Simulation summary

* Ca1 Cd1 Mg2 O4 (Cmmm): HSE E_form -2.26 eV atom⁻¹
* As3 Sc1 Se6 (R3m): HSE06+D3(BJ) E_form -0.56 eV atom⁻¹
* BaSrBiF (P4/nmm): GGA-PBEsol E_form -1.92 eV atom⁻¹
* Li1 O2 Rb1 Zn1 (P3m1): MACE-MPA-0 (machine-learned potential) E_form -1.53 eV atom⁻¹
* Rh4 Ru1 Ti5 (P4/mmm): r2SCAN+rVV10 E_form -0.79 eV atom⁻¹
* Mn2 Sc1 Si2 (I4/mmm): MACE-MPA-0 (machine-learned potential) E_form -0.61 eV atom⁻¹
* Cu1 In2 O4 (I4/mmm): r²SCAN E_form -1.05 eV atom⁻¹
* ilmenite CdSnO3 (R-3): optB86b-vdW (remark: doubtful: it includes the strain energy of another functional's geometry) E_form -1.64 eV atom⁻¹
* TiTaGe2 (Pmmm): HSE E_form -0.33 eV atom⁻¹
* ordered Cd0.2Zn0.8Se0.8Te0.2 (R3m): DFT-LDA (remark: doubtful: it includes the strain energy of another functional's geometry) E_form -0.55 eV atom⁻¹
* Ta2Pd3RhAl2 (I4mm): r²SCAN E_form -0.66 eV atom⁻¹
* Ag1 O1 (P4_2/mmc): BLYP E_form -0.23 eV atom⁻¹ [experiment: Ag2O2 (P21/c): formation enthalpy -24.3 kJ/mol (single crystal, 298 K)]